Computed values

InAs(110) clean surface, reaction Te (adatom) + As (top layer) → Te (top layer) + As (adatom) (an adatom's exchange into the top layer), 1.57 nm² cell
functional: rev-vdW-DF2//r²SCAN+rVV10
remark: not checked against measurements
ΔE_rxn: 0.06 eV

surface step NH₃* + O* → NH₂* + OH* on the (100) face of iridium
functional: RPBE//rev-vdW-DF2
remark: not checked against measurements
reaction energy for separately adsorbed reactants and products: -0.26 eV

transfer of one hydrogen atom from Si₃H₈* to the surface, leaving SiH₃SiHSiH₃*, on NiSi(111) (Ni/Si-terminated, 8.6 preadsorbed CO/nm²), 1.16 nm² cell
functional: RPBE//rev-vdW-DF2
remark: not checked against measurements; the surface itself rearranges; the layer rearranges into a higher form than its reference, and a lower one may exist
reaction energy for separately adsorbed reactants and products: 0.77 eV

fluorinated (1̄11) surface of monoclinic ZrO₂ with 18.0 F atoms per nm², ligand transfer F* + SiBr4 → Br* + SiFBr3, which hands Br to a top Zr atom (originally bonded to 5 F and 3 O), 1.33 nm² cell
functional: r²SCAN+rVV10
remark: not checked against measurements; the product has a lower form; the starting site has a lower form; the surface is metastable, as it has a lower form
reaction energy from the separated reactants to the separated products: 0.63 eV
desorption energy of the volatile product: 0.82 eV